| crystal | space group | method | result |
|---|---|---|---|
| Mn3Pt | #59 | r2SCAN meta-GGA | 3d-projected electron count per Mn site in the occupied bands 5.5; centre of gravity of the occupied Mn 3d states with respect to the Fermi energy -3.36 eV; 5d-projected electron count per Pt site in the occupied bands 9.1; centre of gravity of the occupied Pt 5d states with respect to the Fermi energy -3.89 eV |
| CGaMoV | #164 | r2SCAN meta-GGA | 4p-projected electron count per Ga site in the occupied bands 2.2; centre of gravity of the occupied Ga 4p states with respect to the Fermi energy -3.67 eV; 2p-projected electron count per C site in the occupied bands 3.2; centre of gravity of the occupied C 2p states with respect to the Fermi energy -5.15 eV |